Crystal, Space group, System, Functional, Result
Hg3ZnSeTe3, #25, -, r²SCAN, maximum distance from Zn to its first-shell neighbors 2.678 Å
MgZn2In2Se6, P1, -2% biaxial strain in the (100) plane, HSE, maximum distance from Zn to its first-shell neighbors 2.553 Å; strain perpendicular to the (100) plane 1.669 %
ZnN6, P21/c, -1.5% uniaxial strain along [010], r²SCAN+D3(BJ), maximum distance from Zn to its first-shell neighbors 2.036 Å; average strain perpendicular to the loading direction 0.474 %
ZnGeO3, #38, +1% uniaxial strain along [010], r²SCAN, maximum distance from Zn to its first-shell neighbors 2.105 Å; average strain perpendicular to the loading direction -0.381 %